Within r2SCAN+U, Zr8Fe7CuF48 (#12) is found to have a density of 3.37 g cm⁻³ and a decomposition energy ΔE_d (compound minus competing phases) of 29 meV atom⁻¹.
Within r2SCAN+rVV10, IrRh3Bi4SrBa7O20 (#1) is found to have a density of 7.85 g cm⁻³ and a cohesion energy of 5.05 eV/atom.
Within DFT (r2SCAN), Al2Pt6Ni (#69) is found to have a density of 16.63 g cm⁻³, a decomposition energy ΔE_d (compound minus competing phases) of 4 meV atom⁻¹, a cohesion energy of 5.75 eV/atom and a density of states at the Fermi level of 0.55 per eV per atom.
Ti3CuAu2 (Pmma) was studied in DFT (PBEsol), where its density equals 10.81 g cm⁻³, its decomposition energy ΔE_d (compound minus competing phases) equals 55 meV atom⁻¹ and its density of states at the Fermi level equals 0.82 per eV per atom.
Within DFT (r2SCAN), ordered Cd0.4Zn0.6O (#33) is found to have a density of 6.20 g cm⁻³, a decomposition energy ΔE_d (compound minus competing phases) of 32 meV atom⁻¹ and a cohesion energy of 3.51 eV/atom.
Hf13Ge2N12 (#166) was studied in DFT (r2SCAN), where its density equals 13.01 g cm⁻³, its decomposition energy ΔE_d (compound minus competing phases) equals 49 meV atom⁻¹, its cohesion energy equals 7.19 eV/atom and its density of states at the Fermi level equals 0.21 per eV per atom.
Within r2SCAN+rVV10, AgMgBeAlTe4 (I-4) is found to have a density of 4.90 g cm⁻³, a decomposition energy ΔE_d (compound minus competing phases) of 18 meV atom⁻¹ and a cohesion energy of 3.38 eV/atom.
Within r2SCAN+U, NiGeO6H6 (#4) is found to have a density of 3.85 g cm⁻³ and a decomposition energy ΔE_d (compound minus competing phases) of -14 meV atom⁻¹.
As measured, Ni2Si (P63/mmc) has a density of 7.88 g/cm³ (θ, hexagonal, X-ray). Within DFT (r2SCAN), theta-Ni2Si (P63/mmc) is found to have a density of 7.57 g cm⁻³, a decomposition energy ΔE_d (compound minus competing phases) of 50 meV atom⁻¹, a cohesion energy of 5.12 eV/atom and a density of states at the Fermi level of 0.56 per eV per atom.
ordered In0.25Al0.75S (#194) was studied in r2SCAN+rVV10, where its density equals 2.91 g cm⁻³, its decomposition energy ΔE_d (compound minus competing phases) equals 137 meV atom⁻¹ and its cohesion energy equals 4.19 eV/atom.
Mn5AlB6 (Pmmm) was studied in DFT (r2SCAN), where its density equals 5.79 g cm⁻³, its decomposition energy ΔE_d (compound minus competing phases) equals 33 meV atom⁻¹ and its density of states at the Fermi level equals 0.37 per eV per atom.
Within r2SCANh, Li7CoO16 (#12) is found to have a density of 2.89 g cm⁻³ and a decomposition energy ΔE_d (compound minus competing phases) of 110 meV atom⁻¹.
Within DFT (r2SCAN), Zn15PdP32 (#1) is found to have a density of 3.67 g cm⁻³, a decomposition energy ΔE_d (compound minus competing phases) of 31 meV atom⁻¹ and a cohesion energy of 3.12 eV/atom.
ReW7Lu15PbO48 (#1) was studied in r2SCANh, where its density equals 9.75 g cm⁻³ and its decomposition energy ΔE_d (compound minus competing phases) equals 22 meV atom⁻¹.
Na7Be8MnSiO32As7 (#1) was studied in DFT (r2SCAN), where its density equals 3.39 g cm⁻³, its decomposition energy ΔE_d (compound minus competing phases) equals 18 meV atom⁻¹ and its cohesion energy equals 4.95 eV/atom.
AlFe3Si2P (#51) was studied in DFT (r2SCAN), where its density equals 5.93 g cm⁻³, its decomposition energy ΔE_d (compound minus competing phases) equals 107 meV atom⁻¹, its cohesion energy equals 4.62 eV/atom and its density of states at the Fermi level equals 0.22 per eV per atom.
Within DFT (r2SCAN), Ir2FeLi (#139) (spin-restricted) is found to have a density of 15.13 g cm⁻³, a cohesion energy of 4.89 eV/atom and a density of states at the Fermi level of 1.453 per eV per atom.
Within optB86b-vdW, AlSiS3 (#12) is found to have a density of 2.61 g cm⁻³ and a decomposition energy ΔE_d (compound minus competing phases) of 22 meV atom⁻¹.
Within DFT (r2SCAN), Mo3TiC4 (#160) is found to have a density of 7.73 g cm⁻³, a decomposition energy ΔE_d (compound minus competing phases) of 50 meV atom⁻¹, a cohesion energy of 6.86 eV/atom and a density of states at the Fermi level of 0.17 per eV per atom.
Al8Lu3Tm (#160) was studied in DFT (r2SCAN), where its density equals 6.57 g cm⁻³, its decomposition energy ΔE_d (compound minus competing phases) equals 0 meV atom⁻¹ and its density of states at the Fermi level equals 0.57 per eV per atom.
Pd4In3Sn (R3) was studied in DFT (PBEsol), where its density equals 10.48 g cm⁻³, its decomposition energy ΔE_d (compound minus competing phases) equals -1 meV atom⁻¹ and its density of states at the Fermi level equals 0.19 per eV per atom.
Al3CuLa4O12 (#14) was studied in DFT (r2SCAN), where its density equals 6.69 g cm⁻³, its decomposition energy ΔE_d (compound minus competing phases) equals 10 meV atom⁻¹ and its cohesion energy equals 6.49 eV/atom.
Fe11YSi (#44) was studied in DFT (r2SCAN), where its density equals 7.11 g cm⁻³, its decomposition energy ΔE_d (compound minus competing phases) equals 59 meV atom⁻¹, its cohesion energy equals 4.70 eV/atom and its density of states at the Fermi level equals 0.66 per eV per atom.
In24GeBi22Te (#99) was studied in r2SCAN+rVV10, where its density equals 8.63 g cm⁻³, its decomposition energy ΔE_d (compound minus competing phases) equals 30 meV atom⁻¹, its cohesion energy equals 2.65 eV/atom and its density of states at the Fermi level equals 0.24 per eV per atom.